Simulation summary

Calculations on the etch step (*O)SnF3 + H2O(g) → *OH + SnF3(OH)(g) (H2O breaking the last Sn-O back bond; once the site has reacted with 2 HF; Sn in place of the reacting Si atom; the site also has a dative bond to *OH) on single-silanol-terminated (101) surface of α-cristobalite SiO₂ with a hydroxyl density of 4.9 nm⁻² (1.63 nm² surface cell) with transition-state theory on HSE06-D3(BJ)//r2SCAN+rVV10 (remark: r2SCAN+rVV10 missed its lab check on barriers; a higher saddle may lie on the way; other bonds change too; the products lie above the transition state; the saddle may be that of another motion) yield a log10 of the rate of crossing the barrier in s⁻¹ (from the gas at 1 Torr, per free site, 250 °C) of 2.7, a log10 of the rate of crossing the barrier in s⁻¹ (from the gas at 1 Torr, per free site, 600 °C) of 2.7, a log10 of the rate constant of crossing the barrier in s⁻¹ (from the adsorbed state, 25 °C) of -0.2, a log10 of the rate constant of crossing the barrier in s⁻¹ (from the adsorbed state, 250 °C) of 6.0 and a log10 of the rate constant of crossing the barrier in s⁻¹ (from the adsorbed state, 600 °C) of 9.3.